Calculated properties

Formula	Case	Method	Result
gaseous CH2tBu	name: neopentyl radical	ωB97X-D3(BJ)	highest Hirshfeld spin density on any one CH₃ group 0.06
gaseous NMe2Pr⁺	doublet, cation of: N,N-dimethylpropylamine	ωB97X-D3(BJ)	highest Hirshfeld spin density on any one CH₃ group 0.12; minimum Hirshfeld spin population on a single CH₂ group 0.06; highest Hirshfeld spin density on any one CH₂ group 0.07; net Hirshfeld spin population at the N site 0.64